Within vdW-DF-C09, triclinic As9 S4 Se2 (P-1) (remark: doubtful: it includes the strain energy of another functional's geometry) is found to have an energy of mixing ΔE_mix (reference states: As3Se2 and As3S2, both in space group R-3m) of 5.321 meV atom⁻¹.